DFT results

ωB97M-V/SMD//B3LYP-D4 with no outer waters predicts that the aqueous [Zn(NH$_{3}$)$_{3}$(H$_{2}$O)$_{3}$]²⁺ ion (singlet state, distorted octahedral geometry) has a WBI(Zn–NH3) of 0.16 and a Wiberg index of the zinc–water bond of 0.08.